Simulation summary

free-standing (101) slab of tetragonal (P42/nmc) Hf<sub>0.5</sub>Zr<sub>0.5</sub>O<sub>2</sub> with 6 cation layers, indices on a 3.6×3.6×5.2 Å cell, alternating Hf and Zr planes, no adsorbates, 1 Zn substituting Hf plus 1 O vacancy per 45 Å² supercell, dopants in the mid-film layers
functional: PBEsol on r2SCAN+rVV10 geometries
remark: not checked against measurements; the doped film is only metastable; includes a rearrangement of a face
solution energy (taking up wurtzite ZnO and giving off monoclinic HfO2): 1.414 eV per Zn
magnitude of the change on doping in the vacuum-level step: 0.20 eV